We ran PBEsol ΔSCF on r2SCAN+rVV10 geometries on a surface Hf atom (bonded to 6 O, and to F of the adsorbate; 3.3 Å below the adsorbate-free surface's top heavy atom) beside intact adsorbed SF4 on a-HfO2 with OH coverage of 6.7 nm⁻² (surface concentration Γ = 0.84 nm⁻²) (remark: its lab check passed, but had no case like this; one small patch, and a learned potential made the glass; less sure for a transition metal in a compound) and found that its core-level Hf 4f7/2 binding-energy shift (relative to the substrate's own line) is 0.33 eV.
When an In atom (bonded to 5 O; 3.67 Å from the defect) at an O vacancy (charge 0; the missing O was bonded to 2 In and 2 Zn; nearest metals In at 1.2 Å, Zn at 2.0 Å, In at 2.5 Å, Zn at 2.7 Å and Zn at 3.6 Å) in amorphous In-Zn oxide (In:Zn = 1:5) is calculated with LAK on r2SCAN geometries (remark: such values missed their lab check, which had only other elements; a learned potential made the glass), the quadrupole coupling C_Q of ¹¹⁵In is 327 MHz.
We ran r2SCAN on PBEsol geometries on Pd solute substituting for Al at the 60° dislocation with Burgers vector 1/2⟨110⟩ in Al (Fm-3m, cubic) (b = 1/2⟨110⟩, line direction ⟨110⟩, slip plane (111), defect spacing of 8.5 Å along the line) (remark: this method missed its lab check) and found that its binding energy to the dislocation (positive if they attract) is 0.16 eV.
When the elementary step HCHO* → CH2* + O* on F-covered Mo(110) with 10.7 preadsorbed F atoms per nm² (A = 1.12 nm²) is calculated with rev-vdW-DF2 (remark: this method missed its lab check on clean surfaces' barriers; the layer has a lower arrangement that the search missed; the layer rearranges into a higher form than its reference, and a lower one may exist), the energy of the transition state less that on the clean surface, both relative to the gas is 0.38 eV.
We ran RPBE//rev-vdW-DF2 on the reaction SiCl3I* → SiCl2I* + Cl* on Ni/Si-terminated NiSi(010) (axes b < a < c) (remark: only an estimate, as no saddle converged; the reactant is unbound in this method, so this means little) and found that its activation barrier from the adsorbed reactant is 0.29 eV.
We ran RPBE on V at the Mo(110)/α-quartz SiO2(0001) coincidence interface with O-terminated SiO2 (1 solute per 1.19 nm², 17:6 surface unit cell match, twist angle 4.7°, SiO2 strain -0.9% and -4.3%) (remark: the same calculation in r2SCAN missed its lab check; an idealized interface, with no sites tried inside the SiO2; the partner has distorted; the conductor would break within itself first; the fracture surfaces are metastable; the bare oxygen-rich face may have a lower form) and found that its Rice-Wang change in the work of separation per solute atom (negative if embrittling) (solute on the Mo fracture surface) is 0.45 eV.
We ran r2SCAN+rVV10 on a single Zn adatom at an A step (with a square microfacet) of Re(0001) and found that its distance to the nearest Re atom (at the step's foot) is 2.62 Å, its Bader charge (at the step's foot) is 0.10 e and its magnitude of its Hirshfeld spin moment (at the step's foot) is 0.00 μB.
We ran rev-vdW-DF2 on r2SCAN+rVV10 geometries on a single Y adatom on freestanding 1H-MoS2 monolayer with a vertical O_S + O_S substitutional pair (remark: not checked against measurements) and found that its barrier to pass through the sheet from its deepest site is 4.29 eV.
We ran PBE0-D3(BJ) on r2SCAN+rVV10 geometries on the reaction Se-Se + H2S → Se-SH + H-Se of one molecule with one Se-Se bond in amorphous GeSe2 (at one 2.35 Å bond picked as typical, with the attacked Se bonded to 1 Se and 1 Ge, and the leaving Se to 1 Se and 1 Ge at an angle of 94° to the bond) (remark: the same calculation in r2SCAN+rVV10 missed its lab check on reaction energies; a learned potential made the glass) and found that its reaction energy (from the free gas and the empty glass, negative if favourable) is 0.01 eV.
We ran HSE06-D3(BJ)//r2SCAN+rVV10 with a ωB97M-V cluster correction on the etch step (*N)2(*NH)Si(OH) + H2O(g) + H2O(g) → (*N)2Si(OH)2···*NH2 + H2O(g) (H2O adding across the Si-N back bond (to *NH), with a second H2O as the proton's relay) on β-Si3N4(0001) surface with 6.0 OH groups and 6.0 NH groups per nm² (in-plane cell area of 1.50 nm²) (remark: not checked against measurements; the surface is metastable, as it has a lower form) and found that its co-adsorption energy of both molecules before reaction (negative if bound) is -1.17 eV, its reaction energy (from the separated reactants to the separated products) is 1.09 eV, its reaction energy (from the separated reactants to the adsorbed products, before desorption) is 0.54 eV and its desorption energy of the gaseous product is 0.55 eV.
We ran vdW-DF2 on GeH4 on clean Pd(111) (coverage 0.95 per nm², reacted: split into GeH (on Pd) and 3 × H (on Pd), 3 Ge-H bonds opened) (remark: the same calculation in r2SCAN+rVV10 missed its lab check) and found that its reactive adsorption energy from the gas (negative if exothermic) is -2.26 eV.
When a free-standing Hf0.5Zr0.5O2 slab (parent phase: polar orthorhombic Pca21, orientation: (011), cation layers: 12) (polarization along the c axis, alternating Hf/Zr layers, per 37 Å² surface cell: 3 adsorbed H2O per side, 1 H⁺ moved from the positive to the negative side) is calculated with r2SCAN+rVV10 (remark: not checked against measurements), the surface stress along the cell's 5.25 Å edge (positive if tensile) is -0.18 N/m, the surface stress perpendicular to the cell's 5.25 Å edge (positive if tensile) is 1.18 N/m and the magnitude of the shear surface stress along the cell's 5.25 Å edge is 0.12 N/m.
When a C atom (bonded to H, 2 C and Pt) of intact adsorbed Pt(MeCp)Me3 on a-InGaZnO4 with OH coverage of 6.9 nm⁻² (surface concentration Γ = 0.86 nm⁻²) is calculated with HSE06 ΔSCF on r2SCAN+rVV10 geometries (remark: not checked against measurements; one small patch, and a learned potential made the glass; the surface is metastable, as it has a lower form; partly dissociated, with a bond stretched by over 18%; a bond of the surface opens), the core-level C 1s binding-energy shift (relative to C bonded to H, 2 C and Pt in gaseous Pt(MeCp)Me3, 1.42, 1.43 and 2.33 Å from its heavy neighbours) is -1.39 eV.
We ran HSE06 on r2SCAN geometries on heavily doped AlP (F-43m) with 3.12% substitution of P by S ([S] = 7.6×10²⁰ cm⁻³) (neutral dopants on a regular lattice, r2SCAN cell of the dopant-free crystal, SOC off) (remark: not checked against measurements) and found that its number of free electrons per dopant is 1 and its calculated band gap of the undoped host is 2.285 eV.
We ran HSE06 hybrid DFT on interstitial H next to interstitial O in zinc-blende SiGe (F-43m) (an ordered alloy, net spin 0 μB at charge +1 and 1 μB at charge 0, in a metastable form at charge +1) (remark: one charge is never the lowest (negative U); such values missed their lab check) and found that its relaxation energy (charge +1, from the geometry of charge 0) is 0.36 eV, its Huang Rhys factor (charge +1, from the geometry of charge 0) is 19, its effective phonon energy (charge +1, along the +1/0 configuration coordinate) is 19 meV, its relaxation energy (charge 0, from the geometry of charge +1) is 0.48 eV, its Huang Rhys factor (charge 0, from the geometry of charge +1) is 26 and its effective phonon energy (charge 0, along the +1/0 configuration coordinate) is 19 meV.
We ran PBEsol on HSE06 geometries on iron replacing gallium in monoclinic Ga2O3 (charge -1, spin 2, on the Ga site with 6 O at a mean 2.00 Å, about Cs symmetry, nucleus: O with 2 Ga at 1.81 Å and 1 Fe at 2.01 Å, 2.01 Å from the atom with the most spin) and found that its isotropic ¹⁷O hyperfine coupling a is -15.7 MHz, its axial ¹⁷O hyperfine coupling b (A∥ = a + 2b) is -1.29 MHz, its quadrupole coupling eQVzz/h of ¹⁷O is 5.72 MHz and its net spin on the atom (in its Voronoi cell) is 0.091 electrons.